Calculated properties

compound; space group; system; method; electronic density of states near the Fermi level (within about 0.2 eV) [states/eV per atom]
AlIn2Sb3(100) slab; Pmmn; 10.0 Å film; WC; 0.354